| Crystal | Symmetry | Case | expt. | Method | Remark | Result |
|---|---|---|---|---|---|---|
| Fe5Al3 | Cmmm | - | - | MEAM (force field) | - | Hill shear modulus 39.28 GPa; Young's modulus E in the Hill approximation 107.3 GPa; Hill-averaged Poisson ratio 0.365; longitudinal sound velocity v_l (polycrystalline) 5.506 km/s; isotropic aggregate V_S 2.536 km/s; Debye temperature derived from elastic moduli 369.1 K |
| MgLa2HfO6 | R-3 | - | - | vdW-DF3-opt2 | - | average volume per atom 13 Å³ per atom |
| IrAu7 | Fm-3m | - | - | LDA (VWN) | - | density of states N(E) averaged over approximately E_F ± 0.2 eV 0.580 states/eV per atom |
| chalcopyrite-type ZnSiP2 | - | -0.8% biaxial strain parallel to (001) | unstrained ZnSiP2 (I-42d): hole mass = 0.4 m_e | DFT-LDA | - | directionally averaged hole effective mass (harmonic mean) 0.281 m₀ |
| W3MoCu2Co10 | P4/mmm | at 7.5 GPa | - | v2-sregTM | doubtful: a reported test of magnetic order or of stability may not show what is said of it | largest on-site spin moment 1.271 μ_B |
| GeSn11 | P31m | - | - | GFN1-xTB (tight binding) | - | average volume per atom 33 Å³ per atom |
| PbCdSeTe | P2/m | - | - | DFT (PBEsol) | - | formation energy -0.4 eV atom⁻¹ |
| Mn3CoFe6Ni6 | I4mm | +1.5% strain applied along the [001] axis | - | r2SCAN meta-GGA | - | magnetization M 2.1 μB/atom |
| ordered Zr0.75Ti0.25Sb | P-6m2 | P-6m2 ordering, 0% unlike pairs | - | DFT (PBEsol) | - | formation energy -0.6 eV atom⁻¹ |
| TiRh7 | Fm-3m | -2% biaxial strain in the (110) plane | - | r2SCAN+SOC | - | average volume per atom 13 Å³ per atom |
| 1T-HfTe2 | - | +1.6% strain applied along the [11-20] axis | - | r2SCAN+D3(BJ) | - | density of states N(E) averaged over approximately E_F ± 0.2 eV 0.144 states/eV per atom; total energy per atom referenced to zero strain 1.725 meV per atom; tension-positive uniaxial stress 1.165 GPa |
| Ba2CuO2F2 | I4/mmm | 2 GPa | - | HSE06 hybrid DFT | - | calculated band gap 0.0 eV |